Simulation summary

Formula & Space group & Case & Method & Remark & Result \\
\hline
gas-phase reaction Nb(CF3)Cl4 → NbCl4 + CF3 & - & - & ωB97M-V//PBE0-D3(BJ) & not checked against measurements & Gibbs energy change on reaction at 700 K and 1 bar 5 kJ mol⁻¹ \\
amorphous In-Ga-Zn oxide (In:Ga:Zn = 1:1:2) & - & O atom (bonded to 1 In, 1 Ga and 2 Zn; 3.09 Å from the defect) at an O vacancy holding one H (charge +1; as H on metal; the missing O was bonded to 2 In and 2 Zn; nearest metals Zn at 1.7 Å, In at 2.2 Å, In at 2.5 Å, Zn at 2.7 Å and Ga at 3.2 Å) & DFT (r2SCAN) & not checked against measurements; a learned potential made the glass; without the cell's charged background, about 0.2 eV higher per unit of positive charge; with the core hole its sign may differ & O 1s binding energy shift in the initial-state approximation, relative to the O mean in the pristine film 0.52 eV; initial-state oxygen 1s core-electron binding energy minus that of the same atom without the defect 0.22 eV \\
aqueous Zr(OH)$_{2}$F-OZr(OH)$_{3}$ + OH⁻ reaction (Zr–O cleavage, ZrO$_{2}$ cluster model) & - & 3 additional explicit water molecules, 1 M etchant, hydrolysis & ωB97M-V/C-PCM//B3LYP-D4 & this method missed its lab check; the metal has fewer neighbors than in many solids, so may react far more easily than its film; the metal may hold too few waters; ωB97M-V's barriers on metals are below measured ones; forms with a further bridge, which can be much lower, were left out & overall free-energy barrier ΔG‡ (25 °C, largest climb from the reactants or any earlier minimum) 58.8 kJ mol⁻¹; per-bond log10 TST rate (rate in s⁻¹) for 1 M etchant at T = 25 °C 2.5 \\
amorphous indium gallium oxide with an atomic In:Ga ratio of 2:1 & - & O atom (bonded to 2 In and 1 Ga at 1.81 to 2.17 Å), quenched, defect-free, sample ID 5 & r2SCAN with semicore states & such values missed their lab check; a learned potential made the glass & C_Q(¹⁷O) 3.09 MHz \\
SiH(CH$_{3}$)$_{3}$ + CH$_{3}$CH$_{2}$OH → Si(CH$_{3}$)$_{3}$(OCH$_{2}$CH$_{3}$) + H$_{2}$ (gas-phase protonolysis) & - & - & ωB97X-D3(BJ) & - & r(Si–O) for the bond formed in the first product 1.66 Å; Mayer bond order (MBO) of the newly formed Si–O bond in the first product 1.13; Hirshfeld charge of Si in the first product 0.43 e; length of the new H-H bond in the second product 0.76 Å; second-product Mayer bond order for the new H-H bond 1.00 \\
amorphous indium gallium oxide with an atomic In:Ga ratio of 1:1 & - & O atom (bonded to 4 In; 2.23 Å from the defect) at interstitial H (charge -1; as H on metal; nearest metals Ga at 1.5 Å, In at 2.0 Å, In at 2.8 Å, Ga at 3.1 Å and In at 3.5 Å) & DFT (r2SCAN) & not checked against measurements; a learned potential made the glass; usually not the lowest form at this charge; without the cell's charged background, about 0.2 eV higher per unit of positive charge; with the core hole its sign may differ & O 1s binding energy shift in the initial-state approximation, relative to the O mean in the pristine film -0.21 eV; initial-state oxygen 1s core-electron binding energy minus that of the same atom without the defect -0.05 eV \\
a-InGaZnO (In:Ga:Zn = 10:1:1) & - & In atom (neighbours O at 2.06, 2.10, 2.12, 2.15, 2.21 and 2.55 Å; nearest metal Zn at 2.92 Å; 7.58 Å from the defect) at an O vacancy holding one H (charge 0; as H on metal; the missing O was bonded to 3 In and 1 Ga; nearest metals Ga at 1.8 Å, In at 2.3 Å, In at 2.5 Å, In at 2.8 Å and In at 3.5 Å) & DFT (r2SCAN) & not checked against measurements; a learned potential made the glass; it may ionize in a larger cell; this method's Ga and In couplings were 30 to 70% too small in two measured radicals; the isotropic part lacks core polarization; this form is never the stable one in HSE06 & ¹¹⁵In Fermi contact hyperfine coupling 47.0 MHz; principal hyperfine parameter A$_{ii}$ of ¹¹⁵In (smallest in magnitude) 46.3 MHz; intermediate-magnitude principal value of the ¹¹⁵In hyperfine tensor 46.4 MHz; largest-magnitude principal value of the ¹¹⁵In hyperfine tensor 48.4 MHz \\
V_Si with 4 H atoms added, near the interface of Si$_{4}$O$_{5}$N$_{2}$ on Si(001) & - & 1.0 Å from interface 1 on the Si side & hybrid DFT (HSE06) & one site in one model; the defect moves or rebonds away from this site; not checked against measurements & E$_{bind}$(4 H) referenced to free atoms, positive for binding, q = +1 for both initial and final states 10.47 eV \\
wurtzite GaN & P63mc & Cd on Ga's site next to Mn on Ga's site, charge -1, spin 2, about Cs symmetry, nucleus: Ga with 4 N at 1.90 to 1.96 Å, 3.2 Å from the atom with the most spin, mean of 2 alike & DD-PBE0 on HSE06 geometries & the isotropic part lacks core polarization & gallium-69 contact hyperfine constant 25.1 MHz; axial hyperfine coupling constant b of ⁶⁹Ga (with A∥ = a + 2b) 1.62 MHz \\
CaF$_{2}$ & Fm-3m & substitutional yttrium on the calcium site (Y$_{Ca}$), total magnetic moment 1 μB for q = 0 and 0 μB for q = -1, metastable configuration at q = -1 & hybrid DFT (HSE06) & one charge is never the lowest (negative U); one charge would lose its carrier to a band & acceptor ionization energy (-/0) 9.52 eV; (-/0) charge transition level below the CBM -0.08 eV \\
aqueous cleavage of the In-O bond of In(OH)2(H2O)-OGa(OH)2(H2O) (a cluster model of an oxide of In, Ga, Zn or Sn, such as IGZO or ITO) by HF with H3O⁺ & - & 1 M pre-complexed etchant, +3 explicit H2O, new metal-ligand bond forms first & LC-ωPBE-D3(BJ)/SMD//B3LYP-D4 & this method missed its lab check; the metal has fewer neighbors than in many solids, so may react far more easily than its film; the metal may hold too few waters; ωB97M-V's barriers on metals are below measured ones; forms with a further bridge, which can be much lower, were left out & overall free-energy barrier ΔG‡ (25 °C, largest climb from the reactants or any earlier minimum) 48.8 kJ mol⁻¹; lg(k/s⁻¹) per bond from Eyring theory at 25 °C and c(preassociated etchant) = 1 mol/L 4.2 \\
thermal ALD of Mo2N on Mo/N-terminated β-Mo2N(001) from MoOCl4, then (CH3)2NNH2 & - & doses: 10 Pa for 2 s then 100 Pa for 10 s, with 5 s purges & a mean-field microkinetic model on RPBE//rev-vdW-DF2 (worse than guessing on published processes) & this model missed its lab check; the model lacks some of a nitride's states, so a lack of growth may be false; no growth of Mo2N, with solid MoCl2 favoured; that may be false, as this functional puts deposition too far uphill & net areal density of Mo atoms added per cycle at 100 °C 0.00 atoms/nm²; net areal density of N atoms added per cycle at 100 °C 0.00 atoms/nm²; net areal density of Mo atoms added per cycle at 200 °C 0.00 atoms/nm²; net areal density of N atoms added per cycle at 200 °C 0.00 atoms/nm²; net areal density of Mo atoms added per cycle at 300 °C 0.00 atoms/nm²; net areal density of N atoms added per cycle at 300 °C 0.00 atoms/nm² \\
cassiterite (SnO$_{2}$) & - & substitutional chromium on the tin site (Cr$_{Sn}$), charge -1, spin 3/2, about D2h symmetry, nucleus: Sn with 6 O at 2.04 to 2.09 Å, 3.15 Å from the atom with the most spin, mean of 2 alike & PBEsol on HSE06 geometries & not a gapped ground state in this method; the isotropic part lacks core polarization & isotropic component of the tin-119 hyperfine tensor -250 MHz; ¹¹⁹Sn dipolar hyperfine coupling T (A∥ = a$_{iso}$ + 2T) -2.18 MHz \\
amorphous indium zinc oxide with an atomic In:Zn ratio of 1:1 & - & In atom (bonded to 5 O and 1 H; to 5 O without the defect; 1.92 Å from the defect) at an O vacancy with one H 4.1 Å away (charge -1; as H on metal; the missing O was bonded to 2 In and 2 Zn; the metals nearest to the vacant site are Zn at 1.6 Å, In at 1.8 Å, In at 2.5 Å, In at 3.1 Å and Zn at 3.3 Å) & LAK on r2SCAN geometries & such values missed their lab check, which had only other elements; a learned potential made the glass; metals trap two of the electrons, and in HSE06 such forms are almost never as stable as charge +1 & nuclear quadrupole interaction constant C_Q(¹¹⁵In) -192 MHz \\
Si(100)-(2×1), with one H on each dimer atom & - & reaction Si-H* + Ta(OEt)5 → Si-Ta(OEt)4* + EtOH (ligand exchange on a hydrogen-ended surface), 1.18 nm² cell & r2SCAN+rVV10 & - & length of the new tantalum–silicon bond in the reaction product 2.61 Å \\
NiSi & Pnma & As_Si–O_Ni pair with O off-center, MnP-type, 96-site supercell, pair separation 2.91 Å, lattice-site separation 2.26 Å, no common host neighbors, O coordinated by 3 Si & DFT (r2SCAN) & - & relaxation volume difference ΔΩ$_{rel}$ (pair minus sum of isolated defects) -0.8 Å³; largest shift in position of any host atom 0.30 Å; As Bader charge -0.13 e; closest As-Ni contact 2.39 Å; off-center displacement of As 0.19 Å; O Bader charge -1.73 e \\
amorphous indium gallium oxide with an atomic In:Ga ratio of 1:5 & - & Ga atom (bonded to 4 O; 3.86 Å from the defect) at interstitial H (charge -1; as H on metal; nearest metals Ga at 1.5 Å, In at 2.5 Å, Ga at 2.8 Å, Ga at 2.9 Å and Ga at 3.2 Å) & DFT (r2SCAN) & not checked against measurements; a learned potential made the glass; usually not the lowest form at this charge; without the cell's charged background, about 0.2 eV higher per unit of positive charge; with the core hole its sign may differ & Ga 1s binding energy shift in the initial-state approximation, relative to the Ga mean in the pristine film 0.25 eV; initial-state gallium 1s core-electron binding energy minus that of the same atom without the defect 0.08 eV \\
O$_{2}$ on Ge(110) terminated by one H atom per surface Ge atom & - & not dissociated, surface concentration 0.74E14 cm-2 & r2SCAN+rVV10 & at best metastable, as a reacted form is lower in r2SCAN+rVV10 & adsorbate net charge from Bader analysis -0.02 e; vacuum level shift ΔE$_{vac}$ due to adsorption 0.00 eV; modulus of the adsorbate's Hirshfeld-projected spin magnetic moment 1.98 Bohr magnetons \\
Aurivillius-phase SrBi$_{2}$Ta$_{2}$O$_{9}$ & Cmc2$_{1}$ & substitutional zinc on the bismuth site (Zn$_{Bi}$) & hybrid DFT (HSE06) & - & shortest Zn–O separation, defect charge +2 1.91 Å; displacement of Zn from the lattice site in charge state +2 0.60 Å; shortest Zn–O separation, defect charge -1 1.93 Å; displacement of Zn from the lattice site in charge state -1 0.93 Å \\
gas-phase insertion Ru(CH3)Cp(CO)2 + SiF2 → Ru(SiF2CH3)Cp(CO)2 & - & - & PBE0-D3(BJ)//ωB97X-D3(BJ) & the same calculation in ωB97M-V missed its lab check on transition metals' reaction enthalpies & heat of reaction ΔH at 298 K -306.5 kJ mol⁻¹ \\
C adatom on single-layer 1T-SnS$_{2}$ & - & - & rev-vdW-DF2 & not checked against measurements; the adatom is metastable, as it's lower once it enters or rearranges the surface & adsorption energy relative to the free atom (negative = bound) -4.694 eV \\
ordered Mg$_{0.25}$Zn$_{0.75}$Se & P-43m & interstitial palladium (Pd$_{i}$), ordered phase of the alloy & DFT (r2SCAN) & this charge state isn't settled & shortest Pd–Zn separation, defect charge +2 2.69 Å \\
reaction SiH$_{3}$CH$_{3}$* → SiH$_{2}$CH$_{3}$* + H* on Si-terminated PtSi(011) (axes b < a < c) precovered with 5.1 F per nm² & - & lateral cell area: 1.58 nm² & RPBE//rev-vdW-DF2 & not checked against measurements; it may split as it lands & ΔE$_{rxn}$ (species adsorbed separately) 0.27 eV \\
2H-MoS$_{2}$ & - & complex of substitutional fluorine on the sulfur site and substitutional nitrogen on the sulfur site (F$_{S}$–N$_{S}$), 2H polytype, at the measured lattice, charge -1, Cs symmetry, local vibrational mode: the highest of 5 & DFT (r2SCAN) & - & ω$_{harm}$ 595 cm-1; ν̃_harm (¹⁴N → ¹⁵N at the defect's N) 576 cm-1 \\
β-Si3N4(0001) with 6.0 NH2 and 6.0 NH per nm² & - & band of the antisymmetric deformation of CH3 bonded to C (mixed with the scissor of CH2 bonded to C and N; 2 modes per cell) at the reacting site after the step N-Hf(NH2)(NEtMe)2* + NH3 → N-Hf(NH2)2(NEtMe)* + HNEtMe (earlier: Hf(NEtMe)4 binds at N-H and loses NEtMe as HNEtMe, then NH3 replaces the grafted group's NEtMe with NH2, releasing HNEtMe), 1.5 nm² cell & r2SCAN+rVV10 & such values missed their lab check in r2SCAN+rVV10; the product may have lower forms & lowest harmonic normal-mode frequency within the band 1470 cm-1; highest harmonic frequency in the band 1502 cm-1 \\
Co & P6$_{3}$/mmc & cleavage along a (0001) plane doped with Bi at Co sites, bismuth sheet concentration 4.78/nm², equivalent to 1 in every 4 primitive planar cells, neutral supercell, split at an interlayer distance of 1.98 Å & RPBE on rescaled PBEsol geometries & the same calculation in PBEsol missed its lab check & change in relaxed ideal work of fracture per Bi atom (energy at the new surface minus that in the bulk, negative if embrittling) -3.64 eV; relative change in relaxed work of separation with respect to the pure crystal -69.9 % \\
m-ZrO$_{2}$ & - & complex of substitutional hafnium on the zirconium site and substitutional nitrogen on the oxygen site (Hf$_{Zr}$–N$_{O}$), charge +2, spin 1/2, on the O site with 3 Zr at a mean 2.09 Å, about C1 symmetry, nucleus: O with 3 Zr at 2.07 to 2.17 Å, 2.63 Å from the atom with the most spin & hybrid DFT (HSE06) & - & ¹⁷O principal hyperfine coupling constant (smallest in magnitude) 0.19 MHz; intermediate-magnitude principal value of the ¹⁷O hyperfine tensor -0.21 MHz; principal component of A(¹⁷O) with the largest absolute value -14.3 MHz; core-polarization contribution to the ¹⁷O isotropic hyperfine coupling constant 3.80 MHz \\
c-BN & - & substitutional vanadium on the boron site, charge 0, spin 1, about Td symmetry, nucleus: B with 4 N at 1.56 to 1.57 Å, 4.42 Å from the atom with the most spin, mean of 12 alike & r2SCAN on HSE06 geometries & - & ¹¹B nuclear quadrupole coupling eQV_zz/h 0.02 MHz; Voronoi atomic spin population ρ 0.000 electrons \\
amorphous indium gallium oxide with an atomic In:Ga ratio of 1:2 & - & O atom (neighbours Ga at 1.81 Å (which has 4 O), Ga at 1.83 Å (4 O), Ga at 2.04 Å (4 O); 2.42 Å from the defect) at an O vacancy holding two H (charge 0; as two H on metals; the missing O was bonded to 1 In and 2 Ga; nearest metals Ga at 2.0 Å, Ga at 2.2 Å, In at 2.3 Å, Ga at 2.8 Å and Ga at 3.5 Å) & DFT (r2SCAN) & not checked against measurements; a learned potential made the glass; with the core hole its sign may differ & O 1s binding energy shift in the initial-state approximation, relative to the O mean in the pristine film -0.16 eV; initial-state oxygen 1s core-electron binding energy minus that of the same atom without the defect -0.51 eV \\
monoclinic Ga$_{2}$O$_{3}$ & - & complex of substitutional aluminum on the gallium site and substitutional magnesium on the gallium site (Al$_{Ga}$–Mg$_{Ga}$), charge 0, spin 1/2, on the Ga site with 6 O at a mean 2.00 Å and the Ga site with 6 O at a mean 2.00 Å, about C1 symmetry, nucleus: Ga with 4 O at 1.81 to 1.86 Å, 3.23 Å from the atom with the most spin & DD-PBE0 on HSE06 geometries & the isotropic part lacks core polarization & gallium-69 contact hyperfine constant -6.09 MHz; axial hyperfine coupling constant b of ⁶⁹Ga (with A∥ = a + 2b) 0.54 MHz \\
fluorinated monoclinic HfO$_{2}$(-111) surface (18.3 F/nm²) & - & F atom (bonded to W; F-W 1.82 Å) of intact adsorbed WF6, adsorbed at an areal density of 0.76/nm² & HSE06 ΔSCF on r2SCAN+rVV10 geometries & not checked against measurements; the surface is metastable, as it has a lower form; a bond of the surface opens; less sure, as electrons probably drifted into a level that the hole pulls down & F 1s binding energy shift relative to F bonded to W in gas-phase WF$_{6}$ 0.50 eV \\
hydroxylated alpha-Al$_{2}$O$_{3}$ (0001) carrying 15.3 × 10¹⁴ bridging OH/cm² & - & band of the Al-O stretch of OH bonded to two Al (3 modes per cell) at the reacting site after the step O-H* + HfCl4 → O-HfCl3* + HCl, A$_{cell}$ = 1.4 nm² & r2SCAN+rVV10 & not checked against measurements; the product may have lower forms; less sure, as it couples to atoms that were held & I$_{IR}$ per cell (E ⊥ surface) 15 km/mol \\